First-principles data

1. ZrF₄ adsorbed on the hydroxylated α-Al₂O₃ (0001) surface (15.3 bridging OH nm⁻²), undissociated, 0.73 molecules/nm²: r2SCAN+rVV10 net QTAIM charge of the adsorbate -0.15 e, shift in the local vacuum level above the surface upon adsorption 1.79 eV
2. HCl adsorbed on (112)-oriented, Si-terminated tetragonal MoSi₂ after prior adsorption of 8.1 Cl atoms/nm², A = 1.24 nm²: rev-vdW-DF2 (remark: the surface itself rearranges; the layer rearranges into a lower form than its reference; may include a further rebuilding of the surface) net atoms-in-molecules (AIM) charge of the adsorbate -0.01 e, work-function difference between the surface with and without the adsorbate 0.17 eV, harmonic ν_max of the adsorbate 2757 cm-1
3. SiH adsorption on Ru/Si-terminated CsCl-type RuSi(110): rev-vdW-DF2 net atoms-in-molecules (AIM) charge of the adsorbate 0.42 e, work function change upon adsorption at one adsorbate per 0.97 nm² -0.25 eV, harmonic ν_max of the adsorbate 2070 cm-1
4. adsorbed aniline on the bare (100) surface of copper, undissociated, 0.99 molecules/nm²: r2SCAN+rVV10 net QTAIM charge of the adsorbate -0.16 e, ΔΦ_ads -1.41 eV
5. CH3C(CH)N adsorbed on Al-terminated Al3Ta(110): rev-vdW-DF2 net atoms-in-molecules (AIM) charge of the adsorbate -2.35 e, work function change upon adsorption at one adsorbate per 1.4 nm² -0.28 eV, harmonic ν_max of the adsorbate 3043 cm-1
6. Mo(NH₃)F₅ adsorbed on the Mo/N-terminated (001) surface of β-Mo₂N: rev-vdW-DF2 net atoms-in-molecules (AIM) charge of the adsorbate -1.24 e, work function change upon adsorption at one adsorbate per 1.08 nm² 0.46 eV, harmonic ν_max of the adsorbate 3489 cm-1
7. CO2 adsorbed on bare Ir(111), coverage 0.98 per nm², intact: r2SCAN+rVV10 net QTAIM charge of the adsorbate -0.03 e, ΔΦ_ads -0.13 eV
8. CH₃CHC on the (0001) surface of ruthenium: rev-vdW-DF2 net atoms-in-molecules (AIM) charge of the adsorbate -0.50 e, work function change upon adsorption at one adsorbate per 1.02 nm² -0.41 eV, harmonic ν_max of the adsorbate 3001 cm-1
9. NH₂NH on the (110) surface of molybdenum precovered with 8.0 oxygen atoms per nm², A = 1.12 nm²: rev-vdW-DF2 net atoms-in-molecules (AIM) charge of the adsorbate -0.35 e, work-function difference between the surface with and without the adsorbate -0.83 eV, harmonic ν_max of the adsorbate 3347 cm-1
10. Hf(OMe)4 adsorbed on bare Co(0001), undissociated, 0.68 molecules/nm²: r2SCAN+rVV10 net QTAIM charge of the adsorbate -0.16 e, ΔΦ_ads -0.92 eV, absolute Hirshfeld spin moment of the adsorbate 0.05 μ_B
11. H₂O₂ on clean Si(100)-p(2×2) with buckled dimers, undissociated, 0.85 molecules/nm²: r2SCAN+rVV10 (remark: at best metastable, as a reacted form is lower in r2SCAN+rVV10) net QTAIM charge of the adsorbate -0.16 e, shift in the local vacuum level above the surface upon adsorption -0.15 eV
12. Rh(acac)(cod) adsorbed on Rh(111) precovered with 10.2 H per nm², 1.57 nm² cell, acac: acetylacetonate, cod: 1,5-cyclooctadiene: rev-vdW-DF2 net atoms-in-molecules (AIM) charge of the adsorbate -0.28 e, work-function difference between the surface with and without the adsorbate -1.24 eV, harmonic ν_max of the adsorbate 3037 cm-1
13. MoF₆/monoclinic HfO₂(1̄11) adsorption system, bare surface, undissociated, 0.76 molecules/nm²: r2SCAN+rVV10 (remark: at best metastable, as a reacted form is lower in r2SCAN+rVV10) net QTAIM charge of the adsorbate -0.50 e, shift in the local vacuum level above the surface upon adsorption 0.42 eV
14. Ti(OMe)4 adsorbed on TiN(111), with a full layer of NH in the places of the next N, coverage 1.08 per nm², intact: r2SCAN+rVV10 (remark: an idealized termination) net QTAIM charge of the adsorbate -0.01 e, ΔΦ_ads -0.51 eV
15. BuSH adsorbed on bare RuAl(110), undissociated, 1.00 molecules/nm²: r2SCAN+rVV10 (remark: at best metastable, as a reacted form is lower in r2SCAN+rVV10) net QTAIM charge of the adsorbate -0.10 e, ΔΦ_ads -1.16 eV
16. Ta(NMe2)5 adsorbed on hydroxylated bixbyite Y2O3(111), with 3.1 bridging OH per nm², coverage 0.52 per nm², intact: r2SCAN+rVV10 net QTAIM charge of the adsorbate -0.12 e, shift in the local vacuum level above the surface upon adsorption 0.13 eV
17. Hf(NEtMe)4 adsorbed on α-cristobalite SiO2(101) with 4.9 single silanols per nm², undissociated, 0.61 molecules/nm²: r2SCAN+rVV10 (remark: at best metastable, as a reacted form is lower in r2SCAN+rVV10) net QTAIM charge of the adsorbate 0.13 e, shift in the local vacuum level above the surface upon adsorption -0.51 eV
18. benzotriazole adsorbed on bare Cu2O(111), undissociated, 0.81 molecules/nm²: r2SCAN+rVV10 net QTAIM charge of the adsorbate 0.05 e, shift in the local vacuum level above the surface upon adsorption -1.11 eV
19. atomic H adsorbed on bare Ni(100), coverage 1.04 per nm²: r2SCAN+rVV10 net QTAIM charge of the adsorbate -0.29 e, ΔΦ_ads 0.00 eV, absolute Hirshfeld spin moment of the adsorbate 0.02 μ_B
20. CH3CHCHC adsorbed on Si-terminated ZrSi2(021) (axes c < a < b): rev-vdW-DF2 net atoms-in-molecules (AIM) charge of the adsorbate -1.80 e, work function change upon adsorption at one adsorbate per 0.92 nm² -0.43 eV, harmonic ν_max of the adsorbate 3005 cm-1
21. NH3 adsorbed on fluorinated monoclinic ZrO2(001), with 7.5 bridging F per nm², coverage 0.93 per nm², intact: r2SCAN+rVV10 net QTAIM charge of the adsorbate 0.11 e, shift in the local vacuum level above the surface upon adsorption -0.77 eV
22. CH3C(CH2)NCCH3 adsorbed on Al-terminated θ-CuAl2(001): rev-vdW-DF2 net atoms-in-molecules (AIM) charge of the adsorbate -2.21 e, work function change upon adsorption at one adsorbate per 1.46 nm² -0.37 eV, harmonic ν_max of the adsorbate 3032 cm-1
23. SiFI(ads) on IrSi(011) (b < a < c setting) with outermost Si layer: rev-vdW-DF2 net atoms-in-molecules (AIM) charge of the adsorbate 0.62 e, work function change upon adsorption at one adsorbate per 1.57 nm² -0.05 eV, harmonic ν_max of the adsorbate 836 cm-1
24. Me-amd adsorbed on Ni/Si-terminated NiSi(111), Me-amd: N,N'-dimethylacetamidinate: rev-vdW-DF2 net atoms-in-molecules (AIM) charge of the adsorbate -0.88 e, work function change upon adsorption at one adsorbate per 1.16 nm² -1.39 eV, harmonic ν_max of the adsorbate 3073 cm-1